PET-OMat-S+D3(BJ) (machine-learned potential) predicts that NaInP2Se3S3 in P1 has a lowest optical phonon at the zone centre (negative if imaginary) of 35.00 cm⁻¹. LAK gives Pb2Sn2HgS5 in No. 8 a theoretical smallest direct gap of 1.060 eV. TM predicts that LaCuO2 in P63/mmc has a theoretical band gap of 2.40 eV. PET-OMat-S (machine-learned potential) predicts that Ti6Mn3TlCd2 in No. 65 has a volume of 16.3 Å³/atom. BEEF-vdW predicts that Pd3Ir3GeSi2 in P-6 has a theoretical band gap of 0.00 eV. HSE06 predicts that Ca2BiSbO6 in No. 148 has a theoretical band gap of 3.76 eV. HSE06 predicts that Mg5InAl in No. 123 (remark: doubtful: the k-mesh, or the interpolation on it, may be too coarse) has a density of states within about 0.2 eV of the Fermi level of 0.300 states/eV per atom. PBE0-1/3 predicts that GaAl2As3 in P3m1 has a theoretical band gap of 3.17 eV. PBEsol gives NaGeCl3 in No. 161 (remark: without LO-TO splitting) a highest zone-center phonon of 290 cm-1. SCAN predicts that LiYPdSn in No. 216 has a volume of 18.7 Å³/atom. HSE06 predicts that RbKBaSrI6 in No. 146 has a theoretical band gap of 5.05 eV. GW (G0W0@PBE) predicts that Li2TlAsI6 in No. 148 (uniaxial strain ∥ [0001]: +1%) has a theoretical band gap of 2.95 eV. vdW-DF-cx gives CsAuZnTe2 in No. 67 a hole mass (harmonic mean over directions) of 0.507 m_e. HSE06 gives TiAg2In in No. 10 a formation energy of 0.04 eV/atom. PET-OMAD-S (machine-learned potential) gives Ga5N2PAs2 in R3m a shear modulus (Hill average) of 40.15 GPa, a Young's modulus (Hill average) of 105.0 GPa, an elastic constant C11 of 138.3 GPa, an elastic constant C12 of 68.40 GPa, an elastic constant C13 of 53.94 GPa and an elastic constant C33 of 196.1 GPa. SOGGA11-X gives Cs3RbAs4H4 in No. 1 (remark: doubtful: it includes the strain energy of another functional's geometry) an energy of mixing from CsAsH and RbAsH in the C2/m structure of 3.793 meV/atom. PBEsol gives Ge4SnSSe4 in No. 160 a lowest optical phonon at the zone centre (negative if imaginary) of 45.60 cm⁻¹. TM predicts that Cd5S2Se3 in No. 160 has a theoretical band gap of 0.78 eV. r²SCAN gives α-TiPt (applied [100]–[010] shear of +1.12%) (remark: without LO-TO splitting) a highest zone-center phonon of 256 cm-1. WC gives LiAg2Al3Te6 in No. 157 a formation energy of -0.34 eV/atom. HSE06 predicts that GeTe in No. 166 (remark: doubtful: it includes the strain energy of another functional's geometry) has an energy relative to the R3m structure of -7.80 meV/atom. HSE06 gives Nb5Cu in No. 65 a theoretical band gap of 0.00 eV. LDA gives K3VO4 in I-42m (-2% biaxial strain in the (001) plane) an energy relative to the unstrained cell of 1.895 meV/atom and a mean in-plane stress, positive in tension of -0.856 GPa. PBEsol predicts that Zn3PtGa4 in P4/mmm has a density of states within about 0.2 eV of the Fermi level of 0.375 states/eV per atom.